krieselite (Al₂GeO₄F₂), v_Al defect; HSE06 hybrid DFT; ε(2−/3−) − E_v 3.02 eV; E_c − ε(2−/3−) 3.45 eV
stillwellite-type barium borophosphate, Oᵢ defect; DD-RSH-CAM; ε(1+/0) − E_v 2.07 eV; E_c − ε(1+/0) 7.91 eV; ε(0/2−) − E_v 4.91 eV; E_c − ε(0/2−) 5.07 eV
Cu₂CdGeTeS₃ [Cm, no. 8], N_Te defect; r2SCAN with HSE06 band edges; ε(0/1−) − E_v 0.05 eV; E_c − ε(0/1−) 1.15 eV
BaSnSi₃O₉ [P-6c2, no. 188], Sn_Si defect, under the most favorable growth conditions for the defect; r2SCAN with HSE06 band edges; formation energy with the Fermi level at midgap 1.83 eV
Ca₆HfO₈ [Fm-3m, no. 225], La_Ca defect, under the most favorable growth conditions for the defect; r2SCAN with HSE06 band edges (remark: further charges may be stable); formation energy in the +1 charge state with the Fermi level at the valence band maximum -3.74 eV; formation energy in the -1 charge state with the Fermi level at the valence band maximum 7.27 eV
Sb₈Se₃S₉ [P-1, no. 2], Se_Sb defect, lattice site 2i, frac. coords [0.36, 0.17, 0.47]; DD-RSH-CAM; ε(1+/1−) − E_v 0.55 eV; E_c − ε(1+/1−) 1.11 eV
ErZn₁₂ [I4/mmm, no. 139], (110) slab, half a plane of Zn termination above 2 Zn and 2 Zn and, on the other side, half a plane of Zn termination above 2 Zn and ErZn₂; r2SCAN meta-GGA; average surface formation energy 1.28 J m⁻²; isotropic part of the mean tensile surface stress 1.5 N/m
erbium oxyhydroxide [P2₁/m, no. 11], (100) slab, H termination above 2 O, from the bulk band edges; HSE06 hybrid DFT (remark: 4f levels left out); CBM depth below vacuum 0.34 eV